Computed values

At the r²SCAN+rVV10 level, Co3 on θ-TaN(0001) terminated by a full NH layer in place of the next N (lowest-energy isomer identified, without surface reaction) (remark: this method missed its lab check; rests on an intact structure that is metastable against reacting with the surface; the program warned about an electronic state; the slab's magnetism may be an artefact; an idealized termination) shows an energy to remove one atom from the cluster as an isolated adatom of 1.40 eV.
According to PBEsol on rescaled r²SCAN geometries, a substrate-free layer, 0.67 nm thick, parallel to the (110) plane of Rh (space group Fm-3m, cubic) (5 monolayers, 300 K, transport along [001]) (remark: not checked against measurements; functionals differ widely on its moments) has a ballistic Landauer conductance per width of 13.6 G₀/nm, a Sharvin conductance per unit cross section GSh/A of 1.58 ×10¹⁵ S/m², a ballistic G/A as a fraction of the bulk value of 0.659 and a conductivity relative to bulk at the same constant relaxation time of 0.345.
At the PBEsol on r²SCAN geometries level, Ti on Ga's site at the extrinsic stacking fault on (0001) in GaN (space group P63mc) (charge +1) (remark: not checked against measurements) shows a dopant segregation energy at the site closest to the fault plane, taken from the side of the polar fault with the lower dopant energy, negative values meaning segregation is favored of 0.165 eV and a dopant segregation energy at the most favorable site near the fault, taken from the side of the polar fault with the lower dopant energy, negative values meaning segregation is favored of 0.053 eV.
At the PBE0-D3(BJ)//ωB97X-D3(BJ) level, the gas-phase dissociative ionization e⁻ + GeMe(NH2)3 → GeMe(NH2)2 + NH2⁺ + 2 e⁻ (remark: not checked against measurements) shows a thermochemical reaction threshold ΔE(0 K) of 14.70 eV.
At the r2SCAN level, an O atom (bonded to 3 Ga; 2.98 Å from the defect) at interstitial H (charge -1; as H on metal; nearest metals Ga at 1.6 Å, Ga at 2.8 Å, Ga at 2.9 Å, Ga at 3.0 Å and Ga at 3.2 Å) in Ga2O3 (amorphous) (remark: not checked against measurements; a learned potential made the glass; usually not the lowest form at this charge; without the cell's charged background, about 0.2 eV higher per unit of positive charge; with the core hole its sign may differ) shows an initial-state O 1s binding energy relative to the average for oxygen in the defect-free film of -0.01 eV and a change in the atom's initial-state O 1s binding energy on introducing the defect of -0.13 eV.
According to harmonic transition-state theory on r²SCAN+rVV10//rev-vdW-DF2, the reaction Mo(N(CH3)2)* + H* → Mo* + HN(CH3)2* on Si-terminated Mo3Si(110) (remark: the same calculation in rev-vdW-DF2 missed its lab check on barriers; the saddle is only one stage's, and another may be higher; DFT didn't follow the whole path) has a log10 of the forward rate constant in site⁻¹ s⁻¹ at 200 °C and unit coverages of -1.9, a log10 of the forward rate constant in site⁻¹ s⁻¹ at 300 °C and unit coverages of 0.9, a log10 of the forward rate constant in site⁻¹ s⁻¹ at 400 °C and unit coverages of 2.9 and a lg(k_rev/s⁻¹) at 300 °C, site-normalised, unit coverages of 4.1.
At the r²SCAN on HSE06 geometries level, interstitial Zr in diamond cubic Si (space group Fd-3m) (charge +2, spin 1, about C3v symmetry, nucleus: Si with 4 Si at 2.32 to 2.46 Å and 1 Zr at 2.57 Å, 2.57 Å from the atom with the most spin) shows a ∫(ρ↑ − ρ↓) dV over the atom's Voronoi cell of 0.074 electrons.
According to HSE06, a Zr-for-Si substitution in alpha-quartz SiO2 (space group P3221, trigonal) (remark: this charge state isn't settled) has a nearest-neighbor Zr-O distance (charge state +2) of 1.86 Å, a displacement of Zr from the lattice site in charge state +2 of 1.62 Å, a nearest-neighbor Zr-O distance (charge state 0) of 1.92 Å, a displacement of Zr from the lattice site in charge state 0 of 0.19 Å, a nearest-neighbor Zr-O distance (charge state -2) of 1.93 Å and a displacement of Zr from the lattice site in charge state -2 of 0.55 Å.
According to ωB97M-V//ωB97X-D3(BJ), the gas-phase dissociation NbO(OMe)⁺ → NbO + OCH3⁺ (rearranged) (remark: not checked against measurements) has an E_diss at 0 K of 4.37 eV.
According to HSE06 on r²SCAN geometries, an O atom (bonded to 1 In, 1 Ga and 1 Zn; 2.86 Å from the defect) at an O vacancy (charge 0; the missing O was bonded to 3 Ga; nearest metals Ga at 1.4 Å, Ga at 1.6 Å, Ga at 2.1 Å, Ga at 2.8 Å and Ga at 3.4 Å) in amorphous multicomponent oxide with In, Ga and Zn cations in a mole ratio of 1:4:1 (remark: such values missed their lab check; a learned potential made the glass) has a ¹⁷O quadrupole coupling C_Q (eQV_zz/h) of 4.18 MHz.
At the LAK on r²SCAN geometries level, an In atom (neighbours O at 2.01, 2.02, 2.16 and 2.63 Å; nearest metal Ga at 2.81 Å; 2.08 Å from the defect) at an O vacancy (charge +1; the missing O was bonded to 2 In and 1 Ga; nearest metals Ga at 1.8 Å, In at 2.1 Å, Zn at 3.3 Å, In at 3.5 Å and In at 3.7 Å) in amorphous InGaZnO4 of low density (4.75 g/cm³) (remark: a learned potential made the glass; this form is never the stable one in HSE06) shows a s-projected atomic spin population (PAW sphere) of 0.042 electrons, a l = 1 projected spin population in the atom's PAW augmentation sphere of 0.061 electrons and an atomic d spin population ρd within the PAW radius of 0.011 electrons.
According to rev-vdW-DF2 on r²SCAN+rVV10 geometries, the reaction Si-H + H2O → Si-OH + H2 of one molecule with one Si-H bond in Si52N56H16 model of Si-rich a-SiN:H with 13% hydrogen content (at one 1.49 Å bond picked for a low transition state, with the attacked Si bonded to 1 H, 2 N and 1 Si, and the leaving H to 1 Si) (remark: not checked against measurements; the glass is a bond-switching model) has an energy of the molecular precursor state relative to the gas-phase molecule plus the empty glass of 0.01 eV.
According to r²SCAN+rVV10, wurtzite AlN alloyed with Sc at 25% of the cation sites ((0001) film, εxx = εyy = -1%, single SQS cell (Al36Sc12N48)) (remark: not checked against measurements) has a longitudinal acoustic velocity along c (open circuit) of 9.58 km s⁻¹.
At the rev-vdW-DF2 level, the surface reaction CF(a) → C(a) + F(a) on the Ir(211) facet (remark: not checked against measurements) shows a ΔE_rxn (species adsorbed separately) of -0.16 eV.
At the PBE0-D3(BJ)//ωB97X-D3(BJ) level, the gas-phase ion-pair formation e⁻ + ScCl2(NHMe) → ScCl2⁻ + NHMe⁺ (rearranged) + e⁻ (remark: not checked against measurements) shows a thermochemical reaction threshold ΔE(0 K) of 8.68 eV.
According to r2SCAN, the C–C complex (C_Si–C_Si) in beta-Si3N4 (space group P63/m, hexagonal) (charge -2, Cs symmetry, local vibrational mode: the 2nd highest of 3 found about its light atoms, in a phonon gap) (remark: its lab check passed, but had no case like this; further local modes may be missing) has a ¹²C→¹³C isotope shift of the harmonic frequency with both defect C atoms substituted of -7.8 1/cm.
At the r²SCAN ΔSCF level, an In atom (neighbours O at 2.04, 2.11, 2.13, 2.16, 2.17 and 2.54 Å; nearest metal Zn at 3.16 Å; 3.64 Å from the defect) at an O vacancy (charge +2; the missing O was bonded to 1 In and 2 Ga; nearest metals Ga at 2.3 Å, In at 2.5 Å, Ga at 2.6 Å, In at 3.1 Å and In at 3.6 Å) in amorphous In-Ga-Zn oxide (In:Ga:Zn = 2:1:1) (remark: not checked against measurements; a learned potential made the glass; without the cell's charged background, about 0.2 eV higher per unit of positive charge) shows an In 3d binding energy relative to the average for indium in the defect-free film of -0.77 eV.
According to r²SCAN on HSE06 geometries, a Ti-for-Hf substitution in ordered Hf0.5Zr0.5O2 (space group Pc, monoclinic) (polar orthorhombic phase, Hf and Zr in alternate (001) planes, charge -1, spin 1/2, about C1 symmetry, nucleus: Hf with 7 O at 2.04 to 2.30 Å, 3.75 Å from the atom with the most spin) (remark: hardly checked against measurements for such a metal; the isotropic part lacks core polarization) has an isotropic component of the ¹⁷⁷Hf hyperfine tensor of 1.07 MHz and a ¹⁷⁷Hf dipolar HFC A_dip (A∥ = A_iso + 2A_dip) of 0.17 MHz.
According to harmonic transition-state theory on RPBE//rev-vdW-DF2, the dissociation of adsorbed CH3CCH3 into adsorbed CH3CCH2 and H on the Co/Si-terminated CoSi(100) surface has a log10 of the forward rate constant in s⁻¹ at 200 °C of 11.0, a log10 of the forward rate constant in s⁻¹ at 300 °C of 11.4, a log10 of the forward rate constant in s⁻¹ at 400 °C of 11.7 and a lg(k_rev/s⁻¹) at 300 °C, site-normalised, unit coverages of 9.8.
According to transition-state theory on r²SCAN+rVV10, the reaction P-O + H2O → P-OH + H-O of one molecule with one P-O bond in phosphosilicate glass with one P to eight Si (modelled as Si32P4O74) (at one 1.54 Å bond picked as typical, with the attacked P bonded to 4 O, and the leaving O to 1 P and 1 Si at an angle of 157° to the bond) (remark: not checked against measurements; the glass is a bond-switching model; other bonds change too; may be several orders of magnitude too high; the highest of 2 saddles; the H passes by way of another atom; includes the molecule's move from another atom, where it may react more easily; a higher saddle may lie on the way; no tunnelling or back reaction) has a log₁₀ k (k in s⁻¹, from the reactant complex, 25 °C) of -2.8.
According to transition-state theory on ωB97M(2)//PBE0-D3(BJ), the gas-phase reaction SiH3Cl + NH3 → SiH2Cl(NH2) + H2 (remark: not checked against measurements; the barrier from the reactants' complex may be much higher) has a lg(k′/s⁻¹) at 200 °C and 100 Pa coreactant partial pressure, pseudo-first-order of -13.2, a lg(k′/s⁻¹) at 300 °C and 100 Pa coreactant partial pressure, pseudo-first-order of -10.4 and a lg(k′/s⁻¹) at 400 °C and 100 Pa coreactant partial pressure, pseudo-first-order of -8.3.
According to r²SCAN+rVV10 + spin-orbit coupling, an adatom of Se on free-standing monolayer GaSe (remark: the same atoms are lower as another defect; such values missed their lab check) has an E(1-/2-) - E_VBM of 3.02 eV, an E_CBM - E(1-/2-) of -0.45 eV and an ε(-1/-2) − E_vac of -3.04 eV.
At the transition-state theory on ωB97M-V//r²SCAN+rVV10 level, HfCl4 adsorbed on a full inhibitor layer of acetylacetone (enol) (bound by Hacac + OH* → C5H7O2* + H2O; 3.6 per nm²) on amorphous Al2O3 film surface with an areal OH density of 7.2/nm² (1.11 nm² surface unit cell) (remark: not checked against measurements; one patch of a glass that a learned potential made; the slab has a lower form; with estimated vibrations) shows an Arrhenius activation energy of molecular desorption at 250 °C of 1.66 eV, a log10[k_des,mol (s⁻¹)] at 150 °C of -2.7, a log10[k_des,mol (s⁻¹)] at 250 °C of 1.1 and a log10[k_des,mol (s⁻¹)] at 350 °C of 3.6.
At the r²SCAN+rVV10 on rescaled rev-vdW-DF2 geometries level, a layer of atomic F on the Al-terminated θ-CuAl2(001) surface (9.6 F atoms per nm²) (remark: the same calculation in rev-vdW-DF2 missed its lab check on pure metals; the layer reconstructs the surface, and other reconstructions may be lower) shows a mean adsorption energy per F atom (F taken from gaseous HF minus ½ H2, negative if exothermic) of -2.05 eV.